First-principles data

the reaction AlH(CH3)2* + Ti(CH3)Cl3* → AlH(CH3)2Cl* + Ti(CH3)Cl2* on Al-terminated γ-TiAl(110) / RPBE//rev-vdW-DF2 / Ea relative to separately adsorbed reactants: 0.99 eV